Computed values

According to transition-state theory on optB88-vdW//r²SCAN+rVV10, the reaction Ru(CO)3(tmm·H)* + H2 → Ru(CO)2(tmm·H)(H2)* + CO on amorphous Al2O3 slab with a surface OH density of 7.2 nm⁻² bearing the O-Ru(CO)3(tmm·H)* species from addition of Ru(tmm)(CO)3 to O-H* (1.11 nm² cell, gas at 10 Pa) (remark: not checked against measurements; a higher saddle may lie on the way; a lower path may exist; one patch of a glass that a learned potential made; the ligand could probably leave far faster unaided; the precursor's own reaction is doubtful; the saddle covers only part of the step; the saddle may be that of another motion; the slab has a lower form; with estimated vibrations) has a log10(net TOF / s⁻¹) at 150 °C, without competing reactions of -9.3, a log10(net TOF / s⁻¹) at 250 °C, without competing reactions of -6.4, a log10(net TOF / s⁻¹) at 350 °C, without competing reactions of -4.5 and a log10(net TOF / s⁻¹) at 450 °C, without competing reactions of -3.1.

At the transition-state theory on optB88-vdW//r²SCAN+rVV10 level, the reaction O-H* + MoO2Cl2 → O-MoO2Cl* + HCl at a full inhibitor layer of butyltrihydroxysilane (bound by Si(nBu)(OH)3 + H* → SiC4H11O2* + H2O; 2.8 per nm²), less one molecule per cell, on a-SiO2 (4.1 OH/nm²) (1.45 nm² cell, gas at 10 Pa) (remark: not checked against measurements; one patch of a glass that a learned potential made; the slab has a lower form; with estimated vibrations) shows a log10(net TOF / s⁻¹) at 250 °C, without competing reactions of 4.1, a log10(net TOF / s⁻¹) at 400 °C, without competing reactions of 3.4 and a log10(net TOF / s⁻¹) at 550 °C, without competing reactions of 2.6.

At the transition-state theory on rev-vdW-DF2//r²SCAN+rVV10 level, the reaction Hf(NEtMe)4 → Hf(NEtMe)3* + NEtMe* (Hf(NEtMe)4 = tetrakis(ethylmethylamido)hafnium) at a full inhibitor layer of 3-hexyne (bound by hexyne → C6H9* + ½ H2; 3.2 per nm²), less one molecule per cell, on bare Ru(0001) slab (1.57 nm² cell, gas at 10 Pa) (remark: not checked against measurements; a structure isn't fully relaxed; from a constrained structure, not a true saddle; the final products' energy is unknown; with estimated vibrations) shows a log10(net TOF / s⁻¹) at 150 °C, without competing reactions of -28.8, a log10(net TOF / s⁻¹) at 250 °C, without competing reactions of -24.7 and a log10(net TOF / s⁻¹) at 350 °C, without competing reactions of -21.8.

According to transition-state theory on ωB97M-V//r²SCAN+rVV10, the reaction ethanedithiol → C2H5S2* + H* (by S-H scission, opening one of the surface's Si-N bonds; ethanedithiol = 1,2-ethanedithiol) on amorphous Si3N4 with 4.3 NH2 and 4.3 NH per nm² (1.16 nm² cell, gas at 10 Pa) (remark: r2SCAN+rVV10 missed its lab check on sticking probabilities; a lower path may exist; its edge-sharing tetrahedra may be unusually reactive; one patch of a glass that a learned potential made; the product can fall back, so it assumes a further step that takes 1 s; the slab has a lower form; with estimated vibrations) has a log10(net TOF / s⁻¹) at 150 °C, without competing reactions of -7.8, a log10(net TOF / s⁻¹) at 250 °C, without competing reactions of -9.1, a log10(net TOF / s⁻¹) at 350 °C, without competing reactions of -9.9 and a log10(net TOF / s⁻¹) at 450 °C, without competing reactions of -10.6.

According to transition-state theory on rev-vdW-DF2//r²SCAN+rVV10, the reaction [S]* + SiH2(NEt2)2 → NEt2* + [S]SiH2(NEt2) (SiH2(NEt2)2 = bis(diethylamino)silane) at a full inhibitor layer of butanethiol (bound by BuSH → C4H9* + S* + ½ H2; 2.7 per nm²) on bare W(110) slab (1.48 nm² cell, gas at 10 Pa) (remark: not checked against measurements; from a constrained structure, not a true saddle; the final products' energy is unknown; with estimated vibrations) has a log10(net TOF / s⁻¹) at 150 °C, without competing reactions of -31.1, a log10(net TOF / s⁻¹) at 250 °C, without competing reactions of -25.9 and a log10(net TOF / s⁻¹) at 350 °C, without competing reactions of -22.3.

According to transition-state theory on HSE06-D3(BJ)//r²SCAN+rVV10, the reaction SnCl4 → SnCl3* + Cl* on a-HfO2 (6.7 OH/nm²) (1.19 nm² cell, gas at 10 Pa) (remark: r2SCAN+rVV10 missed its lab check on sticking probabilities; one patch of a glass that a learned potential made; the product can fall back, so it assumes a further step that takes 1 s) has a log10(net TOF / s⁻¹) at 150 °C, without competing reactions of -4.7, a log10(net TOF / s⁻¹) at 250 °C, without competing reactions of -3.8, a log10(net TOF / s⁻¹) at 350 °C, without competing reactions of -3.2 and a log10(net TOF / s⁻¹) at 450 °C, without competing reactions of -2.8.